Computed values

r2SCAN+rVV10 run on Rh(111) slab, initially bare, with Cl surface coverage of 4.0 atoms per square nanometre, A = 0.75 nm² per surface cell (remark: from a provisional projection; r2SCAN+rVV10's magnetism here may be an artefact) finished: mean ICOHP of the intact Rh–Rh back bonds before modification, for surface Rh bonded to 1 Cl of the added atoms = -1.27 eV, mean ICOHP of the intact Rh–Rh back bonds after modification, for surface Rh bonded to 1 added Cl = -1.21 eV